DFT results

* CuNiHf2 (#38), +1.6% isotropic strain within the (010) plane: DFT-PBE computed E_g 0.00 eV
* Ga2Al4N3Sb3 (P3m1), at 0.5 GPa: r²SCAN+rVV10 computed E_g 0.00 eV
* WMoO6 (P21/m): HSE06@PBE computed E_g 2.85 eV
* NbHfCN (#160), +4.5% (0001) biaxial strain, out-of-plane dimension fixed: DFT-PBE computed E_g 0.00 eV